DFT results

Compound & Space group & Theory & Remark & Calculated bandgap energy [eV] & measured \\
\hline
TlBeF4 & P-3 & r²SCAN & - & 2.69 & - \\
Eu3HF5 & Imm2 & r²SCAN & - & 0.73 & - \\
Rb₅CsO₃ & Amm2, #38 & r²SCAN & - & 2.15 & - \\
Zn₂SiO₄ & I4̄2d, #122 & HSE & - & 4.74 & Zn2SiO4 (willemite, R-3): band gap 5.4 eV \\
Li3Bi & R-3m & HSE & - & 0.99 & Li3Bi (Fm-3m): band gap 0.7 eV (thermal gap) \\
FeVLiGe & F4̄3m, #216 & GGA-PBE & - & 0.42 & - \\
KReO4 & I41/a & DD-RSH-CAM with spin-orbit coupling & - & 8.11 & - \\
LiTmIr2 & Fm-3m & GGA-PBE & 4f levels left out & 0.00 & - \\
NaOH & P4mm, #99 & r²SCAN+D3 & - & 3.48 & - \\
Cs₂Se & Fm3̄m, #225 & evGW0 & - & 3.66 & - \\
TlKI₂ & I4/mmm, #139 & HSE & - & 3.55 & - \\
Sn₂Rh₂La & P4/nmm, #129 & GGA-PBE & - & 0.00 & - \\